DFT results

Calculations on a neutral Y-on-Sc antisite defect (site 1 of 2) in Sc4GaYN6 [P2/m] (24-atom supercell, referenced to the pure elements) with MACE-MPA-0 (machine-learned potential) yield a defect formation enthalpy ΔHf of 0.72 eV.